Calculated properties

Y2Zr in No. 12 was studied in r²SCAN, where its net magnetization equals 0.00 μB per atom.